Simulation summary

Crystal, Case, Theory, Result
gaseous C6F6⁻, "doublet, anion of: hexafluorobenzene", ωB97X-D3(BJ), minimum Hirshfeld charge on a single F atom -0.14 e; Hirshfeld charge of the most positive fluorine atom -0.11 e; minimum Hirshfeld charge on a single C atom -0.08 e; Hirshfeld charge of the most positive carbon atom -0.03 e; minimum Hirshfeld atomic spin population ρs(F) 0.03; highest F Hirshfeld spin population 0.06
gaseous 2-C5F8⁺, "doublet, cation of: octafluoro-2-pentyne", ωB97X-D3(BJ), minimum Hirshfeld charge on a single F atom -0.04 e; Hirshfeld charge of the most positive fluorine atom 0.04 e; minimum Hirshfeld charge on a single C atom -0.03 e; Hirshfeld charge of the most positive carbon atom 0.34 e; minimum Hirshfeld atomic spin population ρs(F) 0.01; highest F Hirshfeld spin population 0.08
gaseous Hhfac⁺, "doublet, cation of: hexafluoroacetylacetone (enol)", ωB97X-D3(BJ), minimum Hirshfeld charge on a single F atom -0.04 e; Hirshfeld charge of the most positive fluorine atom -0.02 e; least positive Hirshfeld partial charge on a single carbon atom bearing no hydrogen 0.17 e; highest Hirshfeld atomic charge of any C without C–H bonds 0.27 e; total Hirshfeld charge of the OH moiety 0.20 e; total Hirshfeld charge of the CH moiety 0.21 e